First-principles data

## rutile GeO<sub>2</sub> [P4<sub>2</sub>/mnm], O vacancy, in the q = +2 charge state
r²SCAN + T-matrix results
remark: not checked against measurements; the defect's scattering is probably a little low; a charged defect's resonance can depend on the cell's size; a lower structure may have been missed; this charge state may not be the stable one
lowest resonant phonon-scattering frequency (sharp or broad, from the scattering phase shifts): 4.5 THz

## hydroxylated hexagonal La2O3(0001), with 10.0 OH per nm², reaction O-H* + O-Ti(NMe2)3* → (O)2Ti(NMe2)2* + HNMe2 (later ligand exchange; following O-H* + Ti(NMe2)4 → O-Ti(NMe2)3* + HNMe2; the grafted Ti is bonded to one O and one OH of the surface), 1.20 nm² cell
ωB97M-V//r²SCAN+rVV10 results
remark: r2SCAN+rVV10 missed its lab check on barriers
activation barrier: 0.33 eV
reverse barrier (from the adsorbed products): 0.17 eV

## hydroxylated (101) face of α-cristobalite SiO<sub>2</sub> with 4.9 OH nm⁻² present as single silanols, loss peak (mostly the bend of OH bonded to Hf and Si) in the infrared difference spectrum (after less before, reacting groups only, field normal to the surface, 20 cm-1 line width) of the step O-HfCl3* + MeNH2 → O-HfCl2(NHMe)* + HCl (earlier: HfCl4 binds at O-H and loses Cl as HCl), A<sub>cell</sub> = 1.6 nm²
r²SCAN+rVV10 results
remark: such values missed their lab check in r2SCAN+rVV10; the product may have lower forms
harmonic wavenumber: 1136 cm-1

## zb-AlN:Mg,W with Mg on 6.25% and W on 2.08% of cation sites, fully relaxed, single Al<sub>44</sub>Mg<sub>3</sub>WN<sub>48</sub> SQS
r²SCAN results
remark: not checked against measurements
lattice constant a: 4.399 Å

## oxidation of the Si–C bond in low-k OSG (modeled as a Si(OH)F<sub>2</sub>-CH<sub>3</sub> cluster) by H<sub>2</sub>O<sub>2</sub> in water, 3 additional explicit water molecules, 1 M etchant, stepwise oxidation
r²SCAN-D4/SMD//B3LYP-D4 results
remark: this method missed its lab check
Gibbs energy barrier at 25 °C (largest rise from the reactants or any minimum reached first): 87.9 kJ/mol
log10 of the Eyring rate per bond in s⁻¹ (25 °C, 1 mol/L of etchant): -2.6

## N-site-doped GaN (P63mc, [F]/([F]+[N]) = 2.78%, N_F = 1.2×10²¹ cm⁻³), periodic array of neutral dopants, at the undoped r2SCAN lattice, lowest competing form, site symmetry m
r²SCAN results
remark: not checked against measurements
energy relative to the preferred form with site symmetry m: 0.04 eV
mean nearest-neighbor distance of F: 2.228 Å
shortest nearest-neighbor distance of F: 1.883 Å
longest nearest-neighbor distance of F: 2.595 Å
displacement of F from the lattice site: 1.02 Å

## Zn at the Σ11(332)[1-10] STGB in bcc Mo, 1.07 solute atoms/nm²
r²SCAN results
remark: this method missed its lab check
segregation energy from its most stable site in bulk Mo (negative if bound) (most stable site): -0.66 eV

## clean wz-ZnO(10-10) surface, Si atom (in C4H12NSi; bonded to 2 H and N, and to O of the surface) of the adsorbed product of the step SiH2(NEt2)2 → SiH2(NEt2)* + NEt2*, areal coverage of 0.75 per square nanometer
PBEsol ΔSCF on r²SCAN+rVV10 geometries results
remark: its lab check passed, but had no case like this; the product may have lower forms
core-level Si 2p3/2 binding energy (from the vacuum level of the adsorbate-free surface, calibrated to one measured line): 106.78 eV

## C_O + H near the interface of amorphous HfO<sub>2</sub> on amorphous InGaZn<sub>4</sub>O<sub>7</sub>, z = 3.7 Å into amorphous InGaZn<sub>4</sub>O<sub>7</sub>, with z = 0 at interface 1
HSE06 results
remark: one site in one model; includes a wider rearrangement of the stack; the passivant doesn't stay bonded at the defect; an unsure charge correction; not checked against measurements
binding energy (positive if bound) relative to a free H atom (charge +5 before and after): 7.70 eV

## a-InGaZnO (In:Ga:Zn = 2:3:1), Ga atom (bonded to 4 O; 3.43 Å from the defect) at an O vacancy (charge 0; the missing O was bonded to 1 In, 2 Ga and 1 Zn; nearest metals In at 1.6 Å, Ga at 1.7 Å, Ga at 2.3 Å, Zn at 2.8 Å and Ga at 3.4 Å)
LAK on r²SCAN geometries results
remark: such values missed their lab check; a learned potential made the glass
quadrupole coupling C_Q of ⁷¹Ga: 17.2 MHz

## elementary step Al(C<sub>2</sub>H<sub>5</sub>)<sub>2</sub>Cl* → Al(C<sub>2</sub>H<sub>5</sub>)Cl* + C<sub>2</sub>H<sub>5</sub>* over Al/Cu-terminated η2-CuAl(001) with lattice axes ordered b < c < a
harmonic transition-state theory on rev-vdW-DF2 results
remark: this method missed its lab check on barriers; no saddle was found on the path
log10 of the forward rate constant in s⁻¹ (200 °C): 12.1
log10 of the forward rate constant in s⁻¹ (300 °C): 12.5
log10 of the forward rate constant in s⁻¹ (400 °C): 12.7
log10 of the backward rate constant in s⁻¹ (300 °C, per site at unit coverages): 10.1
log10 of the reaction probability per collision from the gas (300 °C): 0.0

## SiTi [Pnma], randomly distributed C interstitials, concentration of 6.2 per 100 host sites
GGA-PBEsol results
remark: the interstitials may not be on their most stable site
shortest distance from C to the nearest C: 2.79 Å
shortest distance from C to the nearest Si: 1.94 Å
shortest distance from C to the nearest Ti: 1.99 Å
shortest distance from Si to the nearest Si: 2.31 Å
shortest distance from Si to the nearest Ti: 2.43 Å
shortest distance from Ti to the nearest Ti: 2.94 Å

## W [Pm-3n], vacancy-mediated migration of Cr, substitutional on the W site, paired with V_W
RPBE on r²SCAN geometries results
remark: the same calculation in r2SCAN missed its lab check on differences between solutes
activation energy of diffusion with equilibrium vacancies: 6.10 eV
activation energy of diffusion at a fixed vacancy concentration: 2.63 eV

## As<sub>2</sub>Se<sub>3</sub> in non-crystalline form, one H2O molecule, at the bottleneck of one simulation cell, centered 1.99 Å from the nearest atom of the unperturbed glass, shortest guest–host contact H···Se 2.32 Å
r²SCAN+rVV10 results
remark: not checked against measurements; a learned potential made the glass; one of the path's saddles is unconfirmed, so the barrier may be too low; a lower path may be missing
barrier to permeation (highest point of the easiest path through the glass, relative to the free gas): 0.31 eV
barrier to diffusion (highest point of the easiest path through the glass, relative to the lowest site): 0.84 eV
zero-point correction to the barrier to permeation: 0.06 eV

## β-N<sub>4</sub>Si<sub>3</sub>, Ir interstitial defect (Ir<sub>i</sub>), charge +2, spin 1/2, about Ci symmetry, nucleus: Si with 4 N at 1.71 to 1.78 Å, 2.8 Å from the atom with the most spin, mean of 2 alike
r²SCAN on HSE06 geometries results
net spin on the atom (in its Voronoi cell): 0.000 electrons

## single Ti adatom on monolayer WSe<sub>2</sub>
transition-state theory on r²SCAN+rVV10 results
remark: this method missed its lab check on barriers; the search for paths was incomplete
rate per path of hopping in the easiest direction (25 °C): 1.3e+08 s⁻¹
rate per path of hopping in the easiest direction (100 °C): 1.3e+09 s⁻¹
rate per path of hopping in the easiest direction (250 °C): 1.7e+10 s⁻¹
rate per path of hopping in the easiest direction (400 °C): 7.3e+10 s⁻¹

## a-InGaZnO (In:Ga:Zn = 5:1:6), O atom (of a hydroxyl; neighbours Zn at 2.02 Å (which has 4 O), Zn at 2.04 Å (5 O), In at 2.42 Å (5 O); H at 0.981 Å; 0.98 Å from the defect) at interstitial H (charge -1; as a hydroxyl; nearest metals Zn at 2.3 Å, Zn at 2.6 Å, In at 2.7 Å, In at 2.9 Å and In at 2.9 Å)
r²SCAN results
remark: such values missed their lab check; a learned potential made the glass; it may ionize in a larger cell; metals trap two of the electrons, and in HSE06 such forms are almost never as stable as charge +1; includes a lasting rearrangement of the glass
quadrupole coupling C_Q of ¹⁷O: -5.51 MHz
field-gradient asymmetry η: 0.40

## Ta in place of Hf at the 180° domain wall on (100) in polar orthorhombic (Pca21) HfO2, with the tetragonal pattern reversed and the polar layers in register, charge +1, defect at (0, 0, 0) of the non-polar parent's cell, one defect per 51 Å² of wall, wall moving with oxygen crossing the cation plane
HSE06 on r²SCAN+rVV10 geometries results
remark: not checked against measurements
barrier for the same area of wall without the defect: 0.097 eV

## amorphous indium gallium oxide with an atomic In:Ga ratio of 1:1, O atom (neighbours Ga at 1.87 Å (which has 4 O), Ga at 1.99 Å (5 O), In at 2.06 Å (4 O); 3.91 Å from the defect) at an O vacancy (charge 0; the missing O was bonded to 3 Ga; nearest metals Ga at 1.4 Å, Ga at 1.9 Å, Ga at 2.3 Å, In at 3.4 Å and Ga at 3.7 Å), spectral broadening 1 eV, measured ZnO peak used as the energy calibration standard
LAK with a full core hole on r²SCAN geometries results
remark: not checked against measurements; a learned potential made the glass
peak cross-section of the O K-edge absorption (1st of 5 peaks): 1.01 Mb
peak cross-section of the O K-edge absorption (2nd of 5 peaks): 0.71 Mb
peak cross-section of the O K-edge absorption (3rd of 5 peaks): 0.65 Mb
peak cross-section of the O K-edge absorption (4th of 5 peaks): 0.74 Mb
peak cross-section of the O K-edge absorption (5th of 5 peaks): 0.50 Mb

## pristine AlN(10-10), surface N atom (bonded to 4 Al; 0.1 Å below the adsorbate-free surface's top heavy atom) beside the adsorbed product of the step TiCl4 → TiCl3* + Cl*, areal coverage of 1.08 per square nanometer
r²SCAN+rVV10 results
remark: the product may have lower forms
shortest bond length N-Al: 1.88 Å
longest bond length N-Al: 1.91 Å

## RuSi [Pm-3m], vacancy-mediated migration of Ge, substitutional on the Si site, paired with V_Si
r²SCAN results
remark: this method missed its lab check
activation energy of diffusion at a fixed vacancy concentration: 1.83 eV

## Si-I, In–Cr complex (In<sub>Si</sub>–Cr<sub>i</sub>), charge +1, spin 2, about Cs symmetry, nucleus: Si with 3 Si at 2.34 to 2.36 Å, 1 In at 2.67 Å and 1 Cr at 2.71 Å, 2.71 Å from the atom with the most spin, mean of 2 alike
PBEsol on HSE06 geometries results
net spin on the atom (in its Voronoi cell): 0.019 electrons

## ZrCp(NMe2)3 adsorbed on Ge(100)-(2×1), with one H on each dimer atom, coverage 0.78 per nm², intact
r²SCAN+rVV10 results
remark: at best metastable, as a reacted form is lower in r2SCAN+rVV10
net Bader charge on the adsorbate: 0.01 e
vacuum level shift on adsorption: -0.26 eV

## rearranged form of amorphous HfO2 with F, then modified (added HF: 5.0 per nm²), recoil ejection of HF from the surface, outward momentum normal to the surface imparted to the entire HF moiety, attached via 1 F–Hf bond with its F lying 2.49 Å beneath the topmost atom, 1.19 nm² simulation cell, 0 K
HSE06 on r²SCAN geometries results
remark: not checked against measurements; a learned potential made the glass
frozen-atom removal energy (to take neutral HF far away with every atom frozen): 1.68 eV